Calculated properties

formula, space group, case, method, remark, free-to-bound emission linewidth at 0 K (hole capture in charge state -1) [eV]
4H-SiC, P63mc, "Ge on Si's site next to Ti on Si's site, on the hexagonal site of Si and the quasi-cubic site of Si, net spin 0 μB at charge 0 and 1 μB at charge -1", r2SCAN, the pair isn't bound at some charges; one charge would lose its carrier to a band; such values missed their lab check, 0.36